According to HISS, the (10-10) surface of Cd3S2Te in P63mc (7.4 Å film) has an ionisation energy of 5.9 eV.
According to r2SCAN, BaNaNbO₆Zr in F-43m has an a-axis length of 8.177 Å.
According to HSE06, La_In[0] (next to 2 In and 8 La) in In₃La₅ in C2/c (32 atoms/cell) has a DOS within ~0.4 eV of EF of 0.790 states/eV per atom.
According to rev-vdW-DF2, the (010) facet of Mg₃PdPt in Cmcm (15.9-Å-thick slab) has a DOS within ~0.2 eV of EF of 0.345 states/eV per atom.
At the PBEsol level, CdAl4SbP3Se in Pm shows a formation energy of -0.4 eV per atom.
At the r2SCAN level, Co_Cr in C₃Cr₂Hf₂ in P-1 (substituted fraction x = 1/10) shows a DOS within ~0.4 eV of EF of 0.532 states/eV per atom.
According to PBEsol+SOC, Bi₂CsLi₅ in P3m1 (remark: doubtful: it includes the strain energy of another functional's geometry) has a formation energy of -0.5 eV per atom.
According to PBEsol, Krᵢ[0] in Ca₆InO₈ in Fm-3m (pure-element reservoirs, 30-atom supercell) has an E_f of 1.6 eV.